Simulation summary

* IrPSe (Pca21, orthorhombic): r²SCAN average phonon frequency of the Ir atoms 162 cm^-1, average phonon frequency of the P atoms 383 cm^-1, average phonon frequency of the Se atoms 217 cm^-1
* Mg6MnVO8 (P4/mmm, tetragonal): r²SCAN+U average phonon frequency of the Mg atoms 333 cm^-1, average phonon frequency of the Mn atoms 221 cm^-1, average phonon frequency of the V atoms 280 cm^-1, average phonon frequency of the O atoms 431 cm^-1
* Na2Mg2FeH8 (Pbam, orthorhombic): r²SCAN average phonon frequency of the Na atoms 159 cm^-1, average phonon frequency of the Mg atoms 255 cm^-1, average phonon frequency of the Fe atoms 265 cm^-1, average phonon frequency of the H atoms 1056 cm^-1
* K2SiS3 (C2/m): r²SCAN+rVV10 average phonon frequency of the K atoms 107 cm^-1, average phonon frequency of the Si atoms 390 cm^-1, average phonon frequency of the S atoms 224 cm^-1
* ScNi2 (Fd-3m): r²SCAN average phonon frequency of the Sc atoms 189 cm^-1, average phonon frequency of the Ni atoms 192 cm^-1
* Zn2As2O7 (C2/c, monoclinic): r²SCAN average phonon frequency of the Zn atoms 178 cm^-1, average phonon frequency of the As atoms 329 cm^-1, average phonon frequency of the O atoms 463 cm^-1
* Sr6SnO8 (Fm-3m, cubic): r²SCAN average phonon frequency of the Sr atoms 144 cm^-1, average phonon frequency of the Sn atoms 195 cm^-1, average phonon frequency of the O atoms 345 cm^-1
* PtTe2S6 (C2/m, monoclinic): r²SCAN+rVV10 average phonon frequency of the Pt atoms 152 cm^-1, average phonon frequency of the Te atoms 117 cm^-1, average phonon frequency of the S atoms 242 cm^-1
* CrNbS5 (P21/m): r²SCAN+rVV10 average phonon frequency of the Cr atoms 204 cm^-1, average phonon frequency of the Nb atoms 212 cm^-1, average phonon frequency of the S atoms 270 cm^-1
* Mg4MnO5 (C2/m): r²SCAN+U average phonon frequency of the Mg atoms 338 cm^-1, average phonon frequency of the Mn atoms 211 cm^-1, average phonon frequency of the O atoms 427 cm^-1
* CrIrF6 (R-3, rhombohedral): r²SCAN+U average phonon frequency of the Cr atoms 335 cm^-1, average phonon frequency of the Ir atoms 185 cm^-1, average phonon frequency of the F atoms 353 cm^-1
* NaVF4 (P21/c): r²SCAN+U average phonon frequency of the Na atoms 188 cm^-1, average phonon frequency of the V atoms 325 cm^-1, average phonon frequency of the F atoms 296 cm^-1
* BaYCuCoO5 (P4mm, tetragonal): r²SCAN+U average phonon frequency of the Ba atoms 104 cm^-1, average phonon frequency of the Y atoms 172 cm^-1, average phonon frequency of the Cu atoms 221 cm^-1, average phonon frequency of the Co atoms 263 cm^-1, average phonon frequency of the O atoms 379 cm^-1
* chalcopyrite CuGaS2 (I-42d, tetragonal): r²SCAN average phonon frequency of the Cu atoms 119 cm^-1, average phonon frequency of the Ga atoms 181 cm^-1, average phonon frequency of the S atoms 285 cm^-1
* BaSrMgS3 (Pnma): r²SCAN+rVV10 average phonon frequency of the Ba atoms 92 cm^-1, average phonon frequency of the Sr atoms 109 cm^-1, average phonon frequency of the Mg atoms 280 cm^-1, average phonon frequency of the S atoms 207 cm^-1
* Ni3P (I-4, tetragonal): r²SCAN average phonon frequency of the Ni atoms 191 cm^-1, average phonon frequency of the P atoms 336 cm^-1
* In3Te2Se (I4/mmm, tetragonal): r²SCAN+rVV10 average phonon frequency of the In atoms 81 cm^-1, average phonon frequency of the Te atoms 89 cm^-1, average phonon frequency of the Se atoms 90 cm^-1
* columbite-type NiV2O6: r²SCAN+U average phonon frequency of the Ni atoms 216 cm^-1, average phonon frequency of the V atoms 351 cm^-1, average phonon frequency of the O atoms 462 cm^-1
* Cu2WO5 (C2/m, monoclinic): r²SCAN average phonon frequency of the Cu atoms 190 cm^-1, average phonon frequency of the W atoms 193 cm^-1, average phonon frequency of the O atoms 448 cm^-1
* LiSr3IrO6 (C2/c, monoclinic): r²SCAN average phonon frequency of the Li atoms 276 cm^-1, average phonon frequency of the Sr atoms 147 cm^-1, average phonon frequency of the Ir atoms 195 cm^-1, average phonon frequency of the O atoms 388 cm^-1
* RbO2H2F (P-421m, tetragonal): r²SCAN average phonon frequency of the Rb atoms 78 cm^-1, average phonon frequency of the O atoms 402 cm^-1, average phonon frequency of the H atoms 1741 cm^-1, average phonon frequency of the F atoms 198 cm^-1
* LaNi4B (P6/mmm, hexagonal): r²SCAN average phonon frequency of the La atoms 110 cm^-1, average phonon frequency of the Ni atoms 182 cm^-1, average phonon frequency of the B atoms 515 cm^-1
* Ag3MnF7 (Cm, monoclinic): r²SCAN+U phonon band centre 211 cm^-1, θD (from mean phonon frequency) 404 K, largest phonon band gap 68 cm^-1, zero-point energy (ZPE) 39.2 meV per atom, gravimetric heat capacity at constant volume (298 K) 0.480 kJ/(kg K)
* TlBe2(BO3)F2 (R32, rhombohedral): r²SCAN average phonon frequency of the Tl atoms 44 cm^-1, average phonon frequency of the Be atoms 699 cm^-1, average phonon frequency of the B atoms 936 cm^-1, average phonon frequency of the O atoms 572 cm^-1, average phonon frequency of the F atoms 258 cm^-1
* Ag3Hg2In3Te8 (P-4, tetragonal): r²SCAN+rVV10 average phonon frequency of the Ag atoms 79 cm^-1, average phonon frequency of the Hg atoms 58 cm^-1, average phonon frequency of the In atoms 114 cm^-1, average phonon frequency of the Te atoms 109 cm^-1
* NiPt2O6 (P-31m, trigonal): r²SCAN+U phonon band centre 387 cm^-1, θD (from mean phonon frequency) 743 K, largest phonon band gap 114 cm^-1, zero-point energy (ZPE) 72.0 meV per atom, gravimetric heat capacity at constant volume (298 K) 0.302 kJ/(kg K)
* Sr4GeN4 (P21/c, monoclinic): r²SCAN average phonon frequency of the Sr atoms 136 cm^-1, average phonon frequency of the Ge atoms 245 cm^-1, average phonon frequency of the N atoms 399 cm^-1
* La2Co2AlC (Immm, orthorhombic): r²SCAN average phonon frequency of the La atoms 93 cm^-1, average phonon frequency of the Co atoms 186 cm^-1, average phonon frequency of the Al atoms 250 cm^-1, average phonon frequency of the C atoms 525 cm^-1
* SrZn5 (P6/mmm, hexagonal): r²SCAN average phonon frequency of the Sr atoms 121 cm^-1, average phonon frequency of the Zn atoms 122 cm^-1
* Zr2S (Pnnm, orthorhombic): r²SCAN average phonon frequency of the Zr atoms 167 cm^-1, average phonon frequency of the S atoms 273 cm^-1
* CdGa4As4Se (R3m, rhombohedral): r²SCAN average phonon frequency of the Cd atoms 104 cm^-1, average phonon frequency of the Ga atoms 174 cm^-1, average phonon frequency of the As atoms 182 cm^-1, average phonon frequency of the Se atoms 155 cm^-1
* Ba2SnSb2 (Cmc21): r²SCAN+rVV10 average phonon frequency of the Ba atoms 76 cm^-1, average phonon frequency of the Sn atoms 102 cm^-1, average phonon frequency of the Sb atoms 95 cm^-1